Calculated properties

When gold bismuth zirconium oxide (AuBiZr2O6) (P4/mmm, tetragonal) is calculated with DFT (PBEsol), the cell parameter a is 4.029 angstrom, the c-axis lattice parameter is 8.368 angstrom, the density is 8.368 g/cm3, the mean nearest-neighbor separation is 2.198 angstrom, the d_min(Zr–first shell) is 2.047 angstrom and the maximum first-shell Zr–neighbour separation r_max is 2.105 angstrom.
When ordered Pd2Si0.5Ge0.5 (P-6m2, hexagonal) (at p = 9 GPa) is calculated with DFT (PBEsol), the cell parameter a is 4.168 angstrom, the c-axis lattice parameter is 5.447 angstrom, the density is 10.66 g/cm3, the mean nearest-neighbor separation is 2.502 angstrom, the d_min(Si–first shell) is 2.407 angstrom and the maximum first-shell Si–neighbour separation r_max is 2.407 angstrom.